DFT results

Compound  Symmetry  System  experiment  Method  Result
wolframite-type scandium orthotantalate  -  -1% uniaxial strain along [010]  -  PET-OMat-S (machine-learned potential)  total energy per atom referenced to zero strain 0.635 meV atom⁻¹; stress along the uniaxial loading direction (positive for tension) -1.713 GPa
rutile SnO2  P42/mnm  -  formation enthalpy -2.006 eV/atom (rutile)  LDA  formation energy -1.87 eV/atom
trigonal AlPbO3  P-31m  -  -  HSE  calculated direct gap E_g,dir 1.211 eV
tetragonal In3NAs2  I-4m2  -  -  GGA-PBEsol  formation energy 0.03 eV/atom